First-principles data

Task: estimate the DFT-LDA result for an α-In2Se3-type monolayer of In2S3 (at -1% biaxial strain, uniform polarization reversal at fixed lattice) (remark: not checked against measurements; rough).
Answer: barrier out of a deeper well on the path 98 meV per 5-atom cell